DFT results

According to DFT-PBEsol, AlNbHf$_{2}$C$_{4}$ in #47 has a bulk modulus of 248 GPa.
According to PET-OMat-S (machine-learned potential), CoNiGeSi in Pmn21 has a formation energy of -0.37 eV/atom.
According to DFT-PBEsol, In$_{2}$AuZr in #123 has an elastic Debye temperature of 263.6 K.
According to rVV10, Pt$_{2}$VSe$_{4}$Te$_{2}$ in #12 has a formation energy of -0.33 eV/atom.
At the r2SCAN+D3(BJ) level, InSc$_{2}$Lu$_{2}$N$_{5}$ in #160 shows a calculated smallest direct gap of 1.524 eV.
According to r2SCAN0, Hg$_{2}$Be$_{2}$STe$_{3}$ in #25 has a calculated band gap of 1.90 eV.
At the EAM (force field) level, NiTi$_{2}$ in #139 (+2.4% biaxial strain in the (001) plane) shows a lowest optical phonon at the zone centre (negative if imaginary) of 204.2 cm⁻¹.
According to PET-OMAD-S (machine-learned potential), In$_{2}$MgBa in #225 has a shear modulus (Hill average) of 9.28 GPa, a Young's modulus (Hill average) of 25.59 GPa, an elastic constant C11 of 46.07 GPa, an elastic constant C12 of 29.87 GPa, an elastic constant C44 of 10.16 GPa and a Poisson's ratio (Hill average) of 0.379.
At the DFT-PBEsol level, In$_{6}$Ni in #123 shows a density of states within about 0.2 eV of the Fermi level of 0.488 states/eV per atom, an elastic constant C11 of 84.13 GPa, an elastic constant C12 of 46.21 GPa, an elastic constant C13 of 42.88 GPa, an elastic constant C33 of 70.16 GPa and an elastic constant C44 of -6.32 GPa.
According to TM, Ag$_{3}$YP in #99 has a density of states within about 0.4 eV of the Fermi level of 0.369 states/eV per atom.
According to DFT-PBEsol, Rh$_{5}$Ag$_{2}$ in #139 (+1% uniaxial strain along [001]) has a density of states within about 0.2 eV of the Fermi level of 1.146 states/eV per atom, an energy relative to the unstrained cell of 0.865 meV/atom and a uniaxial stress, positive in tension of 1.911 GPa.
At the EAM (force field) level, Ni$_{2}$PdPt in #65 shows a volume of 12.7 Å³/atom.
According to MACE-MPA-0 (machine-learned potential), Zr$_{3}$La$_{6}$O$_{2}$ in #139 has a volume of 29.3 Å³/atom.
According to DFT-HSE06, KCsClI in #160 has a calculated band gap of 4.83 eV.
At the DFT-PBEsol level, MgSnBi2 in I-42d shows a formation energy of 0.03 eV/atom.
At the DFT-r2SCAN level, In$_{2}$VTi$_{3}$Hf$_{2}$C$_{2}$ in #69 shows a density of 8.415 g/cm³, a mean distance to the nearest neighbour of 2.287 Å, a lattice constant a of 8.232 Å, a lattice constant b of 8.579 Å, a lattice constant c of 8.999 Å and a mean distance from Ti to its 2 nearest neighbours of 2.132 Å.
According to G0W0+BSE, AlGaN$_{2}$ in #160 (at 2 GPa) has a refractive index at 589 nm with excitons of 2.269.
According to LDA (VWN), ZrSn$_{2}$Se$_{6}$ in #148 (-3.6% biaxial strain in the (0001) plane) (remark: doubtful: the gap is so narrow that the bands may be crossed or inverted) has a calculated smallest direct gap of 0.428 eV.
At the N12 level, Zn$_{5}$MgTe$_{6}$ in #156 (remark: doubtful: it includes the strain energy of another functional's geometry) shows a formation energy of -0.43 eV/atom.
At the DFT (LDA) level, CuBO2 in I-42d shows a formation energy of -1.72 eV/atom.
According to DFT-PBEsol, NaAsTe2 in R-3m has an elastic Debye temperature of 215.7 K.
According to DFT-HSE06, Li2SiSSe2 in Imm2 (on the lattice of Li2GeSSe2) has a mean distance to the nearest neighbour of 2.329 Å and a mean distance from the Si site to its 4 nearest neighbours of 2.266 Å.
According to r2SCAN+SOC, L12 Fe3Pt in Pm-3m (+3% biaxial strain in the (111) plane, other dimensions held) has a net magnetic moment of 2.38 μB/atom. When unstrained Fe3Pt (Cu3Au (L1_2) type, ordered, Pm-3m) is measured, the saturation moment per atom is 2.2 μB (extrapolated to 0 K, magnetization).
According to LDA (VWN), RhZr in #62 has a density of states within about 0.2 eV of the Fermi level of 0.538 states/eV per atom.